First-principles data

Ru (Fm-3m), under [110] uniaxial compressive stress | DFT-r2SCAN | relative volume change at 0.8% compressive strain: -0.4 % | relative volume change at 2% compressive strain: -1.0 % | relative volume change at 4% compressive strain: -2.0 % | relative volume change at 6% compressive strain: -3.0 %
free pair of neutral scandium and lanthanum atoms, collision: head-on, energy: CM frame, electronic state: lowest found | scalar-relativistic CCSD(T) (remark: not checked against measurements) | minimum internuclear distance at a collision energy of 1 eV: 2.049 angstrom | minimum internuclear distance at a collision energy of 3 eV: 1.924 angstrom | minimum internuclear distance at a collision energy of 10 eV: 1.709 angstrom | minimum internuclear distance at a collision energy of 100 eV: 1.135 angstrom | minimum internuclear distance at a collision energy of 300 eV: 0.868 angstrom | minimum internuclear distance at a collision energy of 1000 eV: 0.611 angstrom
Ge(100)-(2×1):Cl with one Cl per dimer atom, etch step (*Ge)2(*GeCl)GeCl + H2O(g) → (*Ge)2GeCl(OH) + *GeHCl (H2O breaking the Ge-Ge dimer bond), 1.28 nm² surface cell | HSE06-D3(BJ)//r²SCAN+rVV10 with a ωB97M-V cluster correction (remark: r2SCAN+rVV10 missed its lab check on barriers) | ΔE‡ relative to the adsorbed reactants: 1.54 eV | overall activation barrier ΔE‡ (largest uphill difference between any state and a subsequent one): 1.54 eV
ZrSi₂ (Cmcm), free-standing 0.48 nm thick (110) film, 8 atomic layers, symmetric Si termination, as-cut d_12 = 0.37 Å to the subsurface Si layer | RPBE on rescaled r²SCAN geometries (remark: partly reconstructed from the ideal cut) | Fermi-level DOS per atom: 0.315 states/(eV atom)
the aqueous reaction H4F2N2Si2 (SMILES F[Si]1(F)N[SiH2]N1) + H3PO4 → SiF2(NHSiH2NH2)(OP(O)(OH)2), undissociated molecules at 1 mol/L in pure water, no explicit solvent | ωB97M-V/C-PCM//B3LYP-D4 (remark: checked against only a few measurements) | change in Gibbs energy on reaction at 25 °C: -105.8 kJ mol⁻¹
perovskite-phase BaZrO₃ with 2 interstitial hydrogen and 1 barium vacancy for every 8 formula units, stress-free orthorhombic cell (Pmm2), most stable ordering examined | DFT-PBEsol (remark: not checked against measurements) | softest optical mode frequency at Γ (41 atoms per cell, LO-TO splitting not included): 61 cm^-1 | ω_max(Γ) (optical modes, 41-atom cell, no LO-TO splitting): 3601 cm^-1
bare AlSb(110), neutral Te atom on Sb's site, 1.61 nm² surface cell | r²SCAN+rVV10 (remark: the reference's carrier lies at the surface, so it depends on that one's depth) | Bader partial charge on tellurium in the outermost atomic layer: -1.38 e | q_Bader(Te), second atomic layer: -1.46 e | QTAIM charge of the Te atom in the third atomic layer: -1.44 e | q(Te), Bader, 4th atomic layer: -1.44 e | Bader charge of Te in the fifth subsurface layer: -1.45 e
pristine copper (111) substrate, Si atom (bonded to 3 H and N, and to 2 Cu of the surface) of intact adsorbed SiH3(NEt2), coverage 1.14 × 10¹⁴ cm⁻² | r²SCAN on r²SCAN+rVV10 geometries | ground-state q_Bader(Si): 2.28 e | final-state partial charge on Si from Bader analysis, including the charge of the core hole: 1.24 e | Bader electrons gained by the adsorbate upon core-hole creation (overestimates the charge transfer): 1.02
rutile GeO₂:W (P42/mnm) with W_Ge on 4.17% of Ge sites, 1.5×10²¹ cm⁻³, neutral-dopant supercell, cell held at the pristine r2SCAN lattice, point symmetry mmm at the site, spin-orbit coupling omitted | DFT-r2SCAN (remark: not checked against measurements; another form is close in energy, and other methods may prefer it; dopant states pin the Fermi level, so the carrier count is an estimate) | ⟨E⟩ − E_VBM of the lowest minority-spin W d conduction-band level: 3.92 eV | bottom of the lowest W d level in the minority-spin channel of the conduction band, relative to the valence band maximum: 3.84 eV | maximum energy of the lowest minority-spin W d-like conduction-band resonance above E_VBM: 3.97 eV | occupancy of the lowest-energy minority-spin W d-like state in the CB: 0.0 % | PDOS weight on W of the lowest minority-spin W-d conduction-band level: 64 %
gallium zinc oxide (amorphous, 5 Ga per 1 Zn), O atom (bonded to 2 Ga and 1 Zn; 2.58 Å from the defect) at an O vacancy holding two H (charge +2; as one H on metal and a hydroxyl; the missing O was bonded to 2 Ga and 1 Zn; nearest metals Ga at 1.8 Å, Ga at 2.1 Å, Zn at 2.5 Å, Ga at 2.9 Å and Ga at 3.1 Å) | DFT-r2SCAN (remark: such values missed their lab check; a learned potential made the glass) | NQCC C_Q for ¹⁷O: 3.19 MHz | quadrupolar asymmetry parameter η_Q: 0.63
amorphous In-Ga-Zn oxide (In:Ga:Zn = 1:4:1), metal atom (of those within 4 Å) whose 1s level changes most at interstitial H (charge +1) | r²SCAN ΔSCF (remark: not checked against measurements; a learned potential made the glass; without the cell's charged background, about 0.2 eV higher per unit of positive charge; some sites include a lasting rearrangement of the glass) | ΔE_B(Zn 2p) relative to the Zn average in the defect-free film (minimum of 5 Zn sites): -0.27 eV | Zn 2p BE shift vs. the defect-free film's Zn mean (highest of 5 sites occupied by Zn): 0.96 eV
NiCl₂* → NiCl* + Cl* on Al/Ni-terminated NiAl(110) with 3.2 preadsorbed CH₃CH(CH₂)CH₃ per nm², surface cell area 0.94 nm² | optB88-vdW//rev-vdW-DF2 (remark: the same calculation in rev-vdW-DF2 missed its lab check on clean surfaces' barriers; any barrier to entering the layer is left out) | transition-state energy referenced to the vapour-phase reactant: -2.71 eV
amorphous In-Ga-Zn oxide (In:Ga:Zn = 2:3:1), O atom (bonded to 1 In, 1 Ga and 1 Zn; to 2 In, 1 Ga and 1 Zn without the defect; 1.90 Å from the defect) at an O vacancy (charge +2; the missing O was bonded to 2 In, 1 Ga and 1 Zn; nearest metals In at 2.0 Å, Zn at 2.0 Å, In at 2.4 Å, Ga at 2.6 Å and Ga at 3.6 Å) | DFT-r2SCAN (remark: such values missed their lab check; a learned potential made the glass) | NQCC C_Q for ¹⁷O: 3.94 MHz | quadrupolar asymmetry parameter η_Q: 0.60
loss of H⁺ from the neutral complex [WO₂(C₂H₃O₂)(OH)(H₂O)₂] to give [WO₂(C₂H₃O₂)(OH)₂(H₂O)]⁻ in water, ligand, in any protonation state: acetate | ωB97M-V/SMD//B3LYP-D4 with 12 explicit outer waters (remark: this method missed its lab check; the method's mean absolute error on like measurements is 1.6 log units) | pKa (25 °C): 3.4 | standard free energy of reaction (ΔG°_r, 25 °C): 19.4 kJ mol⁻¹
interstitial H defect in the near-interface region of an amorphous Al₂O₃/monolayer WSe₂ stack, 0.4 Å on the monolayer WSe₂ side of interface 2, bonded to 1 oxygen at charge +1 but to 1 aluminum at charge -1 | r²SCAN+rVV10 (remark: one site in one model; one charge is only metastable; a charge may be bound only by the small cell; its depth differs with its charge; the same calculation in HSE06 missed its lab check) | CTL (+1/0) referenced to the VBM of single-layer WSe₂: 2.13 eV
V_GaH_2 complex near the Al₂SiO₅/GaN(0001) interface, 3.5 Å into the GaN from its (0001) gallium-face interface with Al₂SiO₅ (interface 1) | DFT-HSE06 (remark: one site in one model; the defect moves or rebonds away from this site; includes a wider rearrangement of the stack; not checked against measurements) | binding energy (positive if bound) relative to 2 separate atoms of interstitial H 5.1 Å into the GaN (Fermi level at mid-gap of GaN): 5.98 eV